DFT results

SrLaO4 in Cm, (010) surface, 4.1 Å film; TASK; DOS within ~0.2 eV of E_F 1.254 states/eV per atom
LaPdAuGe2, (100) film, about 9 Å thick (on the ordered crystal's own axes), with Cu for the outermost Au; DFT (PBEsol); vacuum work function 4.00 eV